At the HSE06 hybrid DFT level, Ag3TiF7 [R3m, rhombohedral] (+1% uniaxial strain along [11-20]) shows a theoretical direct gap E_g,dir of 3.458 eV.